Zn(Al) in aluminum-hafnium-oxygen glass (25 at.% Al, 12.5 at.% Hf and 62.5 at.% O) (mean over sites, Fermi level at the valence band's top, against hcp Zn and fcc Al) was studied in r²SCAN (remark: the same calculation in HSE06 failed its lab check; a learned potential made the glass), where its E_f (q = 0) equals 6.04 eV and its E_f (q = -1) equals 6.51 eV.

Niᵢ in indium-oxygen glass (40 at.% In and 60 at.% O) (mean over sites, Fermi level at the valence band's top, against fcc Ni) was studied in r²SCAN (remark: the same calculation in HSE06 failed its lab check; a learned potential made the glass; only 1 of 6 sites gave a value), where its E_f (q = 0) equals 0.94 eV.

Agᵢ in gallium-oxygen glass (40 at.% Ga and 60 at.% O) (mean over sites, Fermi level at the valence band's top, against fcc Ag) was studied in r²SCAN (remark: the same calculation in HSE06 failed its lab check; a learned potential made the glass; only 1 of 6 sites gave a value), where its E_f (q = 0) equals 3.95 eV.

H(O) in tin-oxygen glass (33.3 at.% Sn and 66.7 at.% O) (mean over sites, Fermi level at the valence band's top, against H2 molecules and O2 molecules) was studied in r²SCAN (remark: the same calculation in HSE06 failed its lab check; a learned potential made the glass; only 2 of 6 sites gave a value), where its E_f (q = -1) equals 5.57 eV.

Within r²SCAN, interstitial O in amorphous HfSiO4 (mean over sites, Fermi level at the valence band's top, against O2 molecules) (remark: the same calculation in HSE06 failed its lab check; a learned potential made the glass) is found to have an E_f (q = +1) of 0.44 eV, an E_f (q = 0) of 0.70 eV, an E_f (q = -1) of 1.98 eV and an E_f (q = -2) of 3.26 eV.

Interstitial F in amorphous TeO2 (mean over sites, Fermi level at the valence band's top, against F2 molecules) was studied in r²SCAN (remark: the same calculation in HSE06 failed its lab check; a learned potential made the glass), where its E_f (q = 0) equals -1.45 eV and its E_f (q = -1) equals -1.08 eV.

Within r²SCAN, C(Si) in Si₃N₄ glass (mean over sites, Fermi level at the valence band's top, against graphite and Si) (remark: the same calculation in HSE06 failed its lab check in oxides; a learned potential made the glass) is found to have an E_f (q = +1) of 4.41 eV, an E_f (q = 0) of 4.45 eV, an E_f (q = -1) of 6.72 eV and an E_f (q = -2) of 8.47 eV.

Ce(La) in lanthanum-silicon-oxygen glass (18.2 at.% La, 18.2 at.% Si and 63.6 at.% O) (mean over sites, Fermi level at the valence band's top, against fcc Ce and double hcp La) was studied in r²SCAN (remark: the same calculation in HSE06 failed its lab check; a learned potential made the glass), where its E_f (q = +1) equals -1.64 eV, its E_f (q = 0) equals 0.20 eV and its E_f (q = -1) equals 4.49 eV.

Interstitial Cl in amorphous Nb2O5 (mean over sites, Fermi level at the valence band's top, against Cl2 molecules) was studied in HSE06 (remark: this method failed its lab check; a learned potential made the glass), where its E_f (q = +1) equals -1.33 eV, its E_f (q = 0) equals 1.26 eV and its E_f (q = -1) equals 2.64 eV.

Within r²SCAN, P(La) in lanthanum-oxygen glass (40 at.% La and 60 at.% O) (mean over sites, Fermi level at the valence band's top, against black P and double hcp La) (remark: the same calculation in HSE06 failed its lab check; a learned potential made the glass) is found to have an E_f (q = +2) of -1.49 eV, an E_f (q = +1) of 1.71 eV, an E_f (q = 0) of 3.16 eV and an E_f (q = -1) of 6.29 eV.

Within r²SCAN, interstitial B in amorphous ZrO2 (mean over sites, Fermi level at the valence band's top, against α-rhombohedral B) (remark: the same calculation in HSE06 failed its lab check; a learned potential made the glass) is found to have an E_f (q = +3) of -8.29 eV, an E_f (q = +2) of -4.89 eV and an E_f (q = +1) of -1.48 eV.

Ga on Si's site in amorphous Si4O5N2 (mean over sites, Fermi level at the valence band's top, against α-Ga and Si) was studied in r²SCAN (remark: the same calculation in HSE06 failed its lab check in oxides; a learned potential made the glass), where its E_f (q = 0) equals 4.15 eV, its E_f (q = -1) equals 4.77 eV and its E_f (q = -2) equals 9.37 eV.